Computed values

Formula	Space group	System	Theory	Remark	Electron band mass [m_e]
rhombohedral Pb3Sn3WO12	No. 146	-	DFT-LDA	doubtful	1.75
tetragonal YSc3Ga3N7	No. 107	on the lattice of YSc3In3N7	DFT (PBE)	doubtful: a control may not isolate what it is meant to, or may not be quite as described	0.27
TiSiC2	P3m1	+2% biaxial strain in the (0001) plane, other dimensions held	DFT (PBEsol)	-	0.88
monoclinic YSc3Al2N6	No. 5	-2% biaxial strain in the (001) plane	r2SCAN meta-GGA	doubtful	0.32
rhombohedral InGa4P3As2	No. 160	-	DFT (PBEsol)	-	0.06
Cs3AlO3	P21/c	+1.5% shear strain between [100] and [010]	DFT (PBEsol)	-	0.41
tetragonal Hf2SeSCl4	No. 123	-	rev-vdW-DF2	-	0.55
Ag5PS4Cl2	Amm2	+3% uniaxial strain along [001], other dimensions held	DFT (PBEsol)	-	0.22
W2Se3S	-	sheet, +3% uniaxial strain along a shortest lattice vector, other dimensions held	DFT (PBE)	-	0.31
ScGe2SbTe5	P3m1	-	DFT-LDA	doubtful: the gap is so narrow that the bands may be inverted	0.43
orthorhombic Si2CN4	No. 41	+1% biaxial strain in the (001) plane	DFT (PBE)	-	1.08
CSiO4	F-43m	-	DFT (PBEsol)	-	0.63
rhombohedral CdZnTi2O6	No. 146	-1% biaxial strain in the (0001) plane	DFT (PBEsol)	-	2.54
GeSc3SbSe7	P3m1	-	rVV10	doubtful	1.46
Na5InSe2S2	P21	+1% uniaxial strain along [001]	DFT (PBEsol)	-	0.23
tetragonal gold(I) bromide (AuBr)	No. 141	at 4 GPa	r2SCAN meta-GGA	-	0.16